## C3HfTi2 in P-3m1
DFT-r2SCAN results
remark: metallic, and in good metals electrons carry most of the heat
electronic thermal conductivity by Wiedemann Franz at 300 K: 55 W/(m K)
bulk over shear modulus: 1.34
longitudinal sound speed: 8.02 km/s
transverse sound speed: 4.90 km/s
mean sound speed: 5.41 km/s
Debye temperature: 726 K
minimum lattice thermal conductivity: 2.0 W/(m K)

## ScTe in P-6m2
r2SCAN+rVV10 results
remark: metallic, and in good metals electrons carry most of the heat
electronic thermal conductivity by Wiedemann Franz at 300 K (r2SCAN): 12 W/(m K)
bulk over shear modulus: 1.48
longitudinal sound speed: 4.78 km/s
transverse sound speed: 2.85 km/s
mean sound speed: 3.16 km/s
Debye temperature: 320 K
minimum lattice thermal conductivity: 0.68 W/(m K)

## Ga5PdSc3 in P-62m
DFT-r2SCAN results
remark: metallic, and in good metals electrons carry most of the heat
electronic thermal conductivity by Wiedemann Franz at 300 K: 25 W/(m K)
bulk over shear modulus: 1.50
longitudinal sound speed: 5.65 km/s
transverse sound speed: 3.36 km/s
mean sound speed: 3.72 km/s
Debye temperature: 427 K
minimum lattice thermal conductivity: 1.0 W/(m K)

## Pt2Rh in I4/mmm
DFT-r2SCAN results
remark: metallic, and in good metals electrons carry most of the heat
electronic thermal conductivity by Wiedemann Franz at 300 K: 64 W/(m K)
bulk over shear modulus: 2.60
longitudinal sound speed: 4.56 km/s
transverse sound speed: 2.30 km/s
mean sound speed: 2.57 km/s
Debye temperature: 311 K
minimum lattice thermal conductivity: 0.84 W/(m K)

## Ta4Al3 in P6/mmm
DFT-r2SCAN results
remark: metallic, and in good metals electrons carry most of the heat
electronic thermal conductivity by Wiedemann Franz at 300 K: 14 W/(m K)
bulk over shear modulus: 1.87
longitudinal sound speed: 5.21 km/s
transverse sound speed: 2.91 km/s
mean sound speed: 3.24 km/s
Debye temperature: 379 K
minimum lattice thermal conductivity: 0.95 W/(m K)

## RuTa3W2 in P4/mmm
DFT-r2SCAN results
remark: metallic, and in good metals electrons carry most of the heat
electronic thermal conductivity by Wiedemann Franz at 300 K: 70 W/(m K)
bulk over shear modulus: 2.63
longitudinal sound speed: 4.85 km/s
transverse sound speed: 2.43 km/s
mean sound speed: 2.73 km/s
Debye temperature: 320 K
minimum lattice thermal conductivity: 0.84 W/(m K)

## Al5Ba5Sn in P-6m2
DFT-r2SCAN results
remark: metallic, and in good metals electrons carry most of the heat
electronic thermal conductivity by Wiedemann Franz at 300 K: 8.9 W/(m K)
bulk over shear modulus: 1.59
longitudinal sound speed: 3.66 km/s
transverse sound speed: 2.14 km/s
mean sound speed: 2.37 km/s
Debye temperature: 221 K
minimum lattice thermal conductivity: 0.43 W/(m K)

## ErHg in Pm-3m
DFT-r2SCAN results
remark: metallic, and in good metals electrons carry most of the heat
electronic thermal conductivity by Wiedemann Franz at 300 K: 25 W/(m K)
bulk over shear modulus: 2.49
longitudinal sound speed: 3.11 km/s
transverse sound speed: 1.59 km/s
mean sound speed: 1.78 km/s
Debye temperature: 183 K
minimum lattice thermal conductivity: 0.42 W/(m K)

## CHf2In MAX phase in P63/mmc
DFT-r2SCAN results
remark: metallic, and in good metals electrons carry most of the heat
electronic thermal conductivity by Wiedemann Franz at 300 K: 59 W/(m K)
bulk over shear modulus: 1.38
longitudinal sound speed: 4.90 km/s
transverse sound speed: 2.98 km/s
mean sound speed: 3.29 km/s
Debye temperature: 376 K
minimum lattice thermal conductivity: 0.89 W/(m K)
experiment: Debye temperature 330 K (211 MAX phase, calorimetric)

## GeHf3N in Cmcm
DFT-r2SCAN results
remark: metallic, and in good metals electrons carry most of the heat
electronic thermal conductivity by Wiedemann Franz at 300 K: 21 W/(m K)
bulk over shear modulus: 1.77
longitudinal sound speed: 4.98 km/s
transverse sound speed: 2.83 km/s
mean sound speed: 3.14 km/s
Debye temperature: 370 K
minimum lattice thermal conductivity: 0.93 W/(m K)

## Al4Ti2Zr in I4/mmm
DFT-r2SCAN results
remark: metallic, and in good metals electrons carry most of the heat
electronic thermal conductivity by Wiedemann Franz at 300 K: 24 W/(m K)
bulk over shear modulus: 1.46
longitudinal sound speed: 7.43 km/s
transverse sound speed: 4.45 km/s
mean sound speed: 4.92 km/s
Debye temperature: 568 K
minimum lattice thermal conductivity: 1.4 W/(m K)

## ZrNb2C3 in Immm
DFT-r2SCAN results
remark: metallic, and in good metals electrons carry most of the heat
electronic thermal conductivity by Wiedemann Franz at 300 K: 29 W/(m K)
bulk over shear modulus: 1.41
longitudinal sound speed: 8.67 km/s
transverse sound speed: 5.24 km/s
mean sound speed: 5.79 km/s
Debye temperature: 757 K
minimum lattice thermal conductivity: 2.1 W/(m K)